[r²SCAN with independent particles and HSE06's gap, at long wavelengths] Ca2AgO3 (Aem2): Δn(ω→0) in the IPA = 1.856, static refractive index in the independent-particle approximation = 3.01
[r²SCAN] NiIrO4 (Cmmm): volume = 10.2 Å³ per atom
[r²SCAN+rVV10] cubic KTlSn2O6 (Fm-3m): mass density = 7.23 g/cm3, decomposition energy (negative if stable) = 269 meV per atom, E_coh per atom = 4.11 eV atom⁻¹, density of states at the Fermi energy = 0.57 per eV per atom
[r²SCAN] trigonal KBa2CrNbReO9 (P3m1): K0 = 177 GPa
[r²SCAN+rVV10] MgBeO2 (I-42d), (103) surface: specific surface energy = 1.80 J/m²
[r²SCAN+U] tetragonal Bi2Mn2O7 (I-42d): net magnetic moment μ = 0.00 μ_B/atom
[HSE06, on the structure from r²SCAN+U] monoclinic Bi2FeTa3O12 (Pc): ε∞ = 5.37
[G₀W₀@r²SCAN] 8H-SiC (P63mc): calculated spin-orbit-corrected G0W0 minimum direct gap = 4.79 eV, calculated energy difference between the lowest direct and fundamental quasiparticle gaps (G₀W₀ including spin–orbit coupling) = 1.28 eV
[r²SCAN] pseudobrookite-type Sc2TiO5: shear modulus μ = 70 GPa, modulus of elasticity = 185 GPa
[r²SCAN] hexagonal Lu2Al3C3N (P63/mmc): heat of formation = -0.82 eV atom⁻¹
[r²SCAN] wurtzite GaAs (P63mc): heat of formation = -0.44 eV atom⁻¹ [experiment: GaAs (F-43m): formation enthalpy -71 kJ/mol (298 K)]
[GGA-PBEsol] hexagonal LiBeSi (P63/mmc): volume = 12.3 Å³ per atom